DFT results

| formula | case | theory | remark | average BEC of H along a [e] | average Born effective charge of H along the b axis [e] | site-averaged BEC of H along c [e] |
|---|---|---|---|---|---|---|
| perovskite (SrHfO$_{3}$)_8 cell with 1 H inserted interstitially and Y occupying 1 of the Hf positions | lowest-energy config. found, stress = 0, SG P1, pseudocubic a ≤ b ≤ c | PBEsol on r2SCAN+rVV10 geometries | not checked against measurements | 1.31 | 0.34 | 0.28 |